Computed values

* an O vacancy with added H near the interface of amorphous Al2O3 on amorphous InGa3Zn2O8, 2.6 Å into the amorphous InGa3Zn2O8 from interface 1: HSE (remark: one site in one model; the glass itself may hold the carrier; the passivant doesn't stay bonded at the defect; includes a wider rearrangement of the stack; this method missed its lab check) E_t − E_v (+3/+1), a-InGa₃Zn₂O₈ 2.63 eV
* missing O atom near the interface of amorphous HfO₂ with amorphous InGa₃Zn₂O₈, site in the amorphous InGa₃Zn₂O₈ film, 5.0 Å off interface 1, bonds to 2 gallium and 1 zinc: TASK (remark: one site in one model; a metastable level in HSE06; the glass itself may hold the carrier; the same calculation in HSE06 missed its lab check) E_t − E_v (+1/0), a-InGa₃Zn₂O₈ 1.74 eV